HfS2, freestanding sheet; r2SCAN meta-GGA; ionization energy: 6.73 eV
CaTiO3 [P4mm], on the lattice of PbTiO3; GGA-PBEsol (remark: doubtful); electron effective mass: 0.73 electron masses